Formula & Space group & Case & Theory & Result & experimental value \\
\hline
ZnCu2SiO4 & Pmn2_1, orthorhombic & without spin polarization & r²SCAN & calculated smallest direct band-gap energy Eg,dir 0.91 eV & - \\
ZnMg2O3 & Cmc2_1, orthorhombic & - & HSE & calculated VBM–CBM gap 4.30 eV & - \\
stannite-type ZnCu2SiTe4 & - & - & HSE & calculated VBM–CBM gap 1.04 eV & band gap 1.47 eV (tetragonal) \\
Al5Co2 & P6_3/mmc, hexagonal & N_i center & r²SCAN & N binding energy (one added atom) -0.13 eV; excess volume of the cell with one added N atom over the pristine cell 6.4 Å^3; change in total magnetic moment of the cell on adding one N atom 0.00 Bohr magnetons & - \\